r²SCAN+D4 predicts that Ag2In [Pnma, #62] has a volume of 19 Å^3/atom.
HSE06 gives TaNb4Fe [C2/m] a volume of 17 Å^3/atom.
r2SCAN predicts that Y2C3N6 [R-3c] has a volume of 16 Å^3/atom.
PBEsol gives WRhNi4 [F-43m] a volume of 12 Å^3/atom.